formula; case; functional; remark; quadrupole coupling C_Q of ¹⁷O [MHz]
reduced-density amorphous InGaZnO4 (ρ = 4.75 g cm⁻³); "O atom (bonded to 2 In and 1 Zn; 1.80 Å from the defect) at interstitial H (charge -1; as a hydroxyl; nearest metals Ga at 2.5 Å, Zn at 2.7 Å, In at 2.8 Å, In at 3.1 Å and In at 3.1 Å)"; HSE06 on r²SCAN geometries; "such values missed their lab check; a learned potential made the glass; metals trap two of the electrons, and in HSE06 such forms are almost never as stable as charge +1; includes a lasting rearrangement of the glass"; 4.12